DFT results

We ran r2SCAN+rVV10 on a surface Al atom (bonded to 6 Ru and 3 Al, and to 2 C and Co of the adsorbate; 0.2 Å below the adsorbate-free surface's top heavy atom) beside intact adsorbed CoCp(CO)2 on bare (110) face of RuAl (coverage = 1.00/nm2) and found that its shortest bond length Al-Ru is 2.44 Å, its longest bond length Al-Ru is 2.58 Å, its shortest bond length Al-Al is 2.85 Å, its longest bond length Al-Al is 2.93 Å, its bond length Al-C (to the adsorbate) is 2.26 Å and its bond length Al-Co (to the adsorbate) is 2.58 Å.